monoclinic HfO2 in P21/c, no. 14, substitutional S on the O site, charge +3, spin 1/2, on the O site with 3 Hf at a mean 2.08 Å, about C1 symmetry, nucleus: Hf with 7 O at 2.02 to 2.24 Å and 1 S at 3.23 Å, 3.23 Å from the atom with the most spin
functional: r2SCAN on HSE06 geometries
remark: this charge is never the stable one; the isotropic part lacks core polarization
¹⁷⁷Hf Fermi contact hyperfine interaction: 8.28 MHz
¹⁷⁷Hf anisotropic hyperfine parameter b (A∥ = a + 2b): 1.07 MHz

HfZrO4 in Pc, no. 7, substitutional Si on the Hf site, polar orthorhombic phase, Hf and Zr in alternate (001) planes, charge +1, spin 1/2, about C1 symmetry, nucleus: Hf with 7 O at 2.04 to 2.22 Å, 2.04 Å from the atom with the most spin
functional: DFT-HSE06
remark: the isotropic part lacks core polarization
¹⁷⁷Hf Fermi contact hyperfine interaction: -26.7 MHz
¹⁷⁷Hf anisotropic hyperfine parameter b (A∥ = a + 2b): 0.59 MHz